Calculations on a Ga-on-Al substitution next to an O-on-N substitution in aluminum nitride (charge 0, spin 1/2, about Cs symmetry, nucleus: N with 3 Al at 1.86 to 1.88 Å and 1 Ga at 1.97 Å, 1.97 Å from the atom with the most spin) with hybrid DFT (HSE06) (remark: this charge is never the stable one) yield a ¹⁴N Fermi contact hyperfine constant of 40.3 MHz, a ¹⁴N dipolar HFCC A$_{dip}$ (A∥ = A$_{iso}$ + 2A_dip) of 4.34 MHz, an e²Qq/h (¹⁴N) of 0.93 MHz, a quadrupole asymmetry parameter of 0.10, a net spin within the atom's Voronoi cell of 0.097 electrons and a s-orbital spin population in the atom's PAW sphere of 0.014 electrons.